{"compound": "low-density a-InGaZnO4 (ρ = 4.75 g/cm³)", "system": "O atom (neighbours Ga at 1.85 Å (which has 5 O), Zn at 1.88 Å (4 O), In at 2.09 Å (5 O); 2.77 Å from the defect) at an O vacancy holding one H (charge -1; as H on metal; the missing O was bonded to 2 In and 1 Ga; nearest metals Ga at 1.9 Å, In at 2.0 Å, In at 2.2 Å, Zn at 3.3 Å and Zn at 3.4 Å)", "method": "HSE06 on r2SCAN geometries", "remark": "such values missed their lab check; a learned potential made the glass; the structure isn't a minimum in HSE06; metals trap two of the electrons, and in HSE06 such forms are almost never as stable as charge +1", "nuclear quadrupole coupling constant C_Q of ¹⁷O [MHz]": 5.18, "asymmetry parameter η of the electric field gradient tensor": 0.64}